First-principles data

NiCl2 (10-14), ligand transfer Cl* + Al(CH3)3 → CH3* + AlCl(CH3)2, which hands CH3 to a top Ni atom (originally bonded to 5 Cl), 1.44 nm² cell by r²SCAN+rVV10 -> zero-point correction to the adsorption energy before reaction 0.03 eV
fluorinated (-111) surface of monoclinic HfO2 with 18.3 F atoms per nm², ligand transfer F* + Hacac → acac* + HF, which hands acac to a top Hf atom (originally bonded to 5 F and 3 O), 1.31 nm² cell by r²SCAN+rVV10 (remark: the starting site has a lower form; the surface is metastable, as it has a lower form) -> zero-point correction to the adsorption energy before reaction 0.08 eV, zero-point energy correction to the reaction energy, from separated reactants to separated products -0.05 eV
hydroxylated α-Al2O3(0001) surface (15.3 bridging OH nm⁻²), reaction O-H* + WCl5 → O-WCl4* + HCl (first ligand exchange), 1.37 nm² cell by r²SCAN+rVV10 -> zero-point energy correction to the adsorption energy before reaction -0.03 eV, zero-point energy correction to the reaction energy from the separated reactants to the separated products -0.13 eV
Si(001)-(2×1) with SB steps having rebonded edges and H passivation away from the reaction site, reaction SiH2Cl2(g) → SiHCl2* + H* (dissociative adsorption) at two neighbouring rebonded atoms at a step's foot (bare Ge and bare Ge), 4.73 nm² cell by r²SCAN+rVV10 -> zero-point energy correction to the adsorption energy before reaction 0.00 eV, zero-point vibrational energy (ZPVE) correction to the reaction energy of the product relative to the separated reactants 0.01 eV
α-cristobalite SiO2 cut along the (101) plane and hydroxylated to 4.9 Q³ Si–OH groups per nm², etch step (*O)GeF3 + HF(g) → *OH + GeF4(g) (HF breaking the last Ge-O back bond; once the site has reacted with 2 HF; Ge in place of the reacting Si atom; the site also has a dative bond to *OH), 1.63 nm² cell by r²SCAN+rVV10 (remark: the reference surface relaxed to a lower form) -> ZPE correction to the reactant adsorption energy 0.09 eV, zero-point energy correction to the reaction energy from separated reactants to separated products 0.07 eV
Si(100)-(2×1) slab fully F-capped at the dimers, one F per dimer atom, etch step F2(g) → F (on a further Si and a further Si) + F (on the site's own Si), with the surface's Si-Si parted (the first reaction of F2 near the Si-Ge back bond of (*Ge)2SiF2; once the site has reacted with 1 F2; Ge in place of three of the site's Si neighbours), 1.18 nm² cell by r²SCAN+rVV10 -> zero-point correction to the adsorption energy before reaction 0.02 eV, zero-point vibrational energy correction to the reaction energy, separated reactants to product 0.06 eV
pristine Ir(111) surface, reaction HfCl4 → HfCl3* + Cl* (dissociative adsorption), 1.02 nm² cell by r²SCAN+rVV10 -> zero-point energy correction to the adsorption energy before reaction 0.02 eV, zero-point vibrational energy (ZPVE) correction to the reaction energy of the product relative to the separated reactants 0.01 eV
GaN(10-10) slab whose top Ga atoms each carry one NH2 and whose top N atoms each carry one H, reaction N-GaMe2* + NH2 → N-GaMe(CH2)* + NH3 (hydrogen abstraction by a radical; following N-H* + GaMe3 → N-GaMe2* + CH4; the grafted Ga is bonded to one N and one NH2 of the surface), 0.99 nm² cell by r²SCAN+rVV10 (remark: no other adsorption site was searched) -> zero-point energy correction to the adsorption energy before reaction 0.03 eV
a-Si3N4 with 4.3 NH2/nm² and 4.3 NH/nm², etch step (*N)2(*NH)Si(NH2) + H2O(g) → (*N)2(*NH)Si(OH) + NH3(g) (H2O replacing NH2), at the Si that starts bonded to N at 1.71, N at 1.71, N at 1.81 and N at 1.85 Å, whose 1.71 Å bond breaks, 1.16 nm² cell by r²SCAN+rVV10 (remark: one patch of a glass that a learned potential made; one site of one small amorphous model; the surface is metastable, as it has a lower form) -> ZPE correction to the reactant adsorption energy 0.11 eV
six-coordinate site of α-AlF3(01-12), ligand transfer F* + AlCl(CH3)2 → CH3* + AlFCl(CH3), which hands CH3 to a top Al atom (originally bonded to 6 F), 1.92 nm² cell by r²SCAN+rVV10 -> zero-point correction to the adsorption energy before reaction 0.06 eV, zero-point energy correction to the reaction energy, from separated reactants to separated products 0.00 eV
bare TiN(100), etch step NF3(g) → 2 F (each on 1 Ti) + NF (on 2 Ti) (NF3 breaking its N-F bond), 1.16 nm² cell by r²SCAN+rVV10 -> zero-point correction to the adsorption energy before reaction 0 eV, zero-point vibrational energy correction to the reaction energy, separated reactants to product -0.02 eV
Ru(0001), with a quarter layer of O in hcp hollows (2×2), etch step *Ru + *OH + HF(g) → *Ru-F + H2O(g) (HF turning OH into H2O; once the site has reacted with 1 HF), 1.01 nm² cell by r²SCAN+rVV10 -> zero-point correction to the adsorption energy before reaction 0.05 eV, zero-point energy correction to the reaction energy, from separated reactants to separated products 0.00 eV
clean GaAs(001)-β2(2×4), reaction Al(CH3)3(g) → Al(CH3)2* + CH3* (dissociative adsorption; Al(CH3)2 goes to the As atom and CH3 to the Ga atom) at a threefold atom at the trench's edge and the dimer atom that it bears (bare Ga and bare As), 2.55 nm² cell by r²SCAN+rVV10 -> zero-point energy correction to the adsorption energy before reaction 0.07 eV, zero-point vibrational energy (ZPVE) correction to the reaction energy of the product relative to the separated reactants 0.06 eV
SnF4(001), ligand transfer F* + Si(CH3)4 → CH3* + SiF(CH3)3, which hands CH3 to a top Sn atom (originally bonded to 6 F), 1.65 nm² cell by r²SCAN+rVV10 -> zero-point correction to the adsorption energy before reaction 0 eV, zero-point energy correction to the reaction energy, from separated reactants to separated products 0.01 eV
bare Ge(111)-(2×2) surface with adatoms, reaction B2H6(g) → BH3* + BH3(g) (dissociative adsorption; one BH3 stays on the Ge rest atom) at an adatom and the nearest rest atom (bare Ge and bare Ge), 1.66 nm² cell by r²SCAN+rVV10 -> zero-point energy correction to the adsorption energy before reaction 0.03 eV, zero-point energy correction to the reaction energy from the separated reactants to the separated products -0.21 eV
stepped (0001) surface of 4H-SiC (bilayer step height), all other surface sites capped by H, reaction N2(g) → N2* (addition to dangling bonds; one N atom bonds to each site) at two neighbouring atoms of a step's edge (bare C and bare C), 2.62 nm² cell by r²SCAN+rVV10 -> zero-point energy correction to the adsorption energy before reaction 0.01 eV, zero-point vibrational energy (ZPVE) correction to the reaction energy of the product relative to the separated reactants 0.10 eV
clean (100) surface of MgO, reaction HfCl4 → HfCl3* + Cl* (dissociative adsorption), 1.41 nm² cell by r²SCAN+rVV10 -> zero-point energy correction to the adsorption energy before reaction 0.02 eV
hydroxylated anatase TiO2(001), OH_t density = 4.7 nm⁻² (t = terminal), reaction OH* + CF3COOH → O2CCF3* + H2O (surface group's replacement), 1.28 nm² cell by r²SCAN+rVV10 -> zero-point energy correction to the adsorption energy before reaction 0.02 eV, zero-point energy correction to the reaction energy from the separated reactants to the separated products -0.06 eV
amorphous InGaZnO4 at zero adsorbate coverage, etch step HF(g) → F (on 1 In and 1 Zn) + H (on 1 O) (HF splitting its H-F bond, starting over In and O), 1.16 nm² cell by r²SCAN+rVV10 (remark: one patch of a glass that a learned potential made) -> zero-point correction to the adsorption energy before reaction 0.06 eV, zero-point vibrational energy correction to the reaction energy, separated reactants to product 0.11 eV
clean β-Ga2O3(010) surface, ligand transfer O* + NbF5 → O-NbF4* + F*, which hands F to a top Ga atom (originally bonded to 3 O), 1.37 nm² cell by r²SCAN+rVV10 (remark: a ligand has nearly transferred in the adsorbed state; the surface is metastable, as it has a lower form) -> zero-point correction to the adsorption energy before reaction 0.06 eV
clean (111) surface of gold, etch step CHF3(g) → CHF2 (on 1 Au) + F (on 2 Au) (CHF3 breaking its C-F bond), 1.16 nm² cell by r²SCAN+rVV10 -> zero-point correction to the adsorption energy before reaction 0 eV, zero-point vibrational energy correction to the reaction energy, separated reactants to product -0.07 eV
adsorbate-free In0.5Ga0.5As(110), etch step HBr(g) → Br (on 1 Ga) + H (on 1 As) (HBr splitting its H-Br bond, starting over Ga and As), 1.46 nm² cell by r²SCAN+rVV10 (remark: the alloy is an ordered stand-in) -> zero-point correction to the adsorption energy before reaction 0.04 eV, zero-point vibrational energy correction to the reaction energy, separated reactants to product 0.06 eV
hydroxylated wurtzite ZnO(0001), OH_br density = 5.6 nm⁻² (br = bridging), reaction OH* + EtSH → SEt* + H2O (surface group's replacement), 1.08 nm² cell by r²SCAN+rVV10 (remark: the polar slab has an unscreened field) -> zero-point energy correction to the adsorption energy before reaction 0.04 eV
pristine W(110) surface, reaction CoCp(CO)2 → Co(C5H5)(CO)* + CO* (dissociative adsorption), 1.13 nm² cell by r²SCAN+rVV10 -> zero-point energy correction to the adsorption energy before reaction -0.06 eV, zero-point vibrational energy (ZPVE) correction to the reaction energy of the product relative to the separated reactants -0.05 eV
pristine Mo(110) surface, reaction TaCl5 → TaCl4* + Cl* (dissociative adsorption), 1.12 nm² cell by r²SCAN+rVV10 -> zero-point energy correction to the adsorption energy before reaction 0.01 eV
clean NiSi(010) (Pnma setting, b the shortest axis), etch step SF6(g) → 2 F (each on 1 Si) + SF4 (on 1 Ni), where the SF4 is held only through its F, with no bond from its S to the surface (SF6 breaking its S-F bond), 1.13 nm² cell by r²SCAN+rVV10 (remark: the surface is metastable, as it has a lower form) -> zero-point correction to the adsorption energy before reaction 0 eV, zero-point vibrational energy correction to the reaction energy, separated reactants to product -0.11 eV
pristine Cu(111) surface, reaction InMe3 → InMe2* + Me* (dissociative adsorption), 0.88 nm² cell by r²SCAN+rVV10 -> zero-point energy correction to the adsorption energy before reaction 0.00 eV, zero-point vibrational energy (ZPVE) correction to the reaction energy of the product relative to the separated reactants 0.00 eV
clean (-111) facet of m-ZrO2, etch step *ZrBr + HBr(g) → *ZrBr-Br + H (on 1 O) (HBr splitting its H-Br bond; once the site has reacted with 1 HBr), 1.33 nm² cell by r²SCAN+rVV10 -> zero-point correction to the adsorption energy before reaction 0.02 eV